Calculated properties

Within PET-OMat-S (machine-learned potential), BeCd2Hg2Te5 (P1) is found to have a V/N of 33.2 Å^3/atom.

Within HSE06+D3(BJ), As4 O1 S3 (P1) (biaxially strained by -3% in the (001) plane) is found to have a V/N of 20.0 Å^3/atom.